First-principles data

Task: estimate the PBEsol on rescaled r2SCAN geometries result for the interstitial-substitutional N-S pair (S on the Mo site) in cubic Mo (molybdenum) (space group Im-3m) (supercell size: 108 sites) (remark: not checked against measurements; the interaction reaches far, so further shells and periodic images may matter; only an order of magnitude, with no vibrational entropy).
Answer: log10 of the equilibrium association constant K = [XY]/([X][Y]) in dilute solution at 100 °C (pair and free-solute concentrations per host atom) 12.9 and log10 of the equilibrium association constant K = [XY]/([X][Y]) in dilute solution at 400 °C (pair and free-solute concentrations per host atom) 7.0

Task: estimate the RPBE on rescaled r2SCAN geometries result for the Mn-S pair (Mn on Cu's site and S on Cu's site) in Cu (space group Fm-3m) (108-site supercell) (remark: not checked against measurements; only an order of magnitude, with no vibrational entropy).
Answer: log10 of the equilibrium association constant K = [XY]/([X][Y]) in dilute solution at 100 °C (pair and free-solute concentrations per host atom) 2.7 and log10 of the equilibrium association constant K = [XY]/([X][Y]) in dilute solution at 400 °C (pair and free-solute concentrations per host atom) 2.1

Task: estimate the RPBE on rescaled r2SCAN geometries result for the interstitial-substitutional H-O pair, with O replacing Ni and displaced from the ideal lattice site, in orthorhombic NiSi (nickel monosilicide) (space group Pnma) (MnP structure, 96-atom host supercell) (remark: not checked against measurements; may include binding to the vacancy beside O; only an order of magnitude, with no vibrational entropy).
Answer: log10 of the equilibrium association constant K = [XY]/([X][Y]) in dilute solution at 100 °C (pair and free-solute concentrations per host atom) 6.3 and log10 of the equilibrium association constant K = [XY]/([X][Y]) in dilute solution at 400 °C (pair and free-solute concentrations per host atom) 3.9